Calculated properties

[HSE06] Hg4CdMg2S7 (R3m): average volume per atom = 24.9 Å³/atom
[r2SCAN+D3(BJ)-ATM+SOC] Li3Ti3Ir3SnSi2 (Imm2), +0.75% biaxial strain in the (100) plane: calculated bandgap energy = 1.19 eV
[r2SCAN] GaInV10 (C2/m) (remark: without LO-TO splitting): ω_max(Γ) = 334 cm⁻¹
[LDA+SOC] CaTi2Ir3 (P4/mmm): DOS within ~0.2 eV of E_F = 0.584 states/eV per atom
[HSE06] Au5Sn (P-1): DOS within ~0.4 eV of E_F = 0.268 states/eV per atom
[MACE-MPA-0+D3(BJ) (machine-learned potential)] TiClI3 (P63mc), at 6 GPa: average volume per atom = 31.0 Å³/atom
[PBEsol] VZnAgO4 (I-4), -0.8% equibiaxial strain in (100): strain-induced change in total energy = 0.420 meV per atom, mean in-plane stress σ_∥ (positive = tensile) = -0.563 GPa
[r2SCAN+D3(BJ)] InSiTe3 (P-31m), ε = -2.4% along [1-100], all other strain components zero: strain-induced change in total energy = 4.900 meV per atom, uniaxial stress (tension positive) = -2.160 GPa